First-principles data

Formula	Space group	System	Theory	Remark	Result	lab value
Rb₂MgIBr₃	Immm	-	PET-MAD-S 1.6+D3(BJ) (machine-learned potential)	-	isotropic shear modulus μ (Hill approximation) 8.49 GPa; Young's modulus E in the Hill approximation 22.01 GPa; Poisson's ratio (Voigt–Reuss–Hill average) 0.296; longitudinal wave velocity of the polycrystalline aggregate 2.842 km s⁻¹; polycrystalline transverse sound velocity 1.529 km s⁻¹; Debye temperature (elastic) 152.9 K	-
Hf₄Zr₂CoBi₂	Amm2	-	SCAN+rVV10	-	ΔE_f -0.4 eV atom⁻¹	-
MgCd₅ZnTe₇	R3m	-	optPBE-vdW	-	calculated bandgap 0.7 eV	-
4Hb-TaS2	P63/mmc	+3% uniaxial strain along [1-100], other dimensions held	rMGGAC	-	calculated bandgap 0.0 eV	-
Lu₃IrO₆	R3̄	-	MACE-MPA-0 (machine-learned potential)	without LO-TO splitting	maximum zone-center phonon frequency (no LO-TO splitting) 571 1/cm	-
CdTe	Pm-3m	-	LDA	-	power reflection coefficient at 589 nm 60.14 %; n(589 nm) 2.239; extinction coefficient at 589 nm 3.461; n(193 nm) 0.849; extinction coefficient at 193 nm 2.079	CdTe (F-43m): refractive index 2.6 (at 10000 nm)
Ce2CoRuSi2	P-4m2	-	MACE-MPA-0 (machine-learned potential)	-	ΔE_f -0.7 eV atom⁻¹	-
Mg₄ZnSeTe₄	Cm	+0.75% biaxial strain parallel to (001)	SevenNet-l3i5+D3(BJ) (machine-learned potential)	-	cell volume per atom 31 Å3/atom	-
VMo8	I4/mmm	-	r2SCAN	-	a-axis length 9.393 Å; lattice parameter c 3.134 Å; density ρ 9.833 g/cm3; mean nearest-neighbor separation 2.701 Å; minimum distance from V to its nearest neighbors 2.698 Å; maximum first-shell bond length around vanadium 2.698 Å	-
Pd₆SbTe₂	I4mm	-0.5% biaxial strain parallel to (001)	r2SCAN	-	cell volume per atom 19 Å3/atom	-
La₃AsOS₂	C2/m	-	TPSS	doubtful: it includes the strain energy of another functional's geometry	ΔE_f -2.3 eV atom⁻¹	-
SrSnO₃	Imma	at 7.5 gigapascals	HSE06	-	maximum first-shell bond length around oxygen 2.028 Å; ΔV/V_0 -4.092 %	-
Zr₃NbFe₂	P4/mmm	-	PBEsol	-	cell volume per atom 17 Å3/atom	-
Fe2Pt3Pd7	C2/m	+3.6% shear strain between [010] and [100]	r2SCAN	-	D(E) averaged from about 0.4 eV below to about 0.4 eV above E_F 0.829 states/eV per atom; electron spin polarization in an energy window around E_F -29.42 %; maximum local spin moment 3.483 μB	-
Hf3B2N	P-3m1	+2.4% uniaxial strain along [0001]	LDA	-	D(E) averaged from about 0.2 eV below to about 0.2 eV above E_F 0.322 states/eV per atom	-
Mg2TiSiN4	Pmn21	+0.5% biaxial strain in the (001) plane	PBEsol	-	strain energy 0.442 meV atom⁻¹; average in-plane stress (tensile positive) 1.330 GPa	-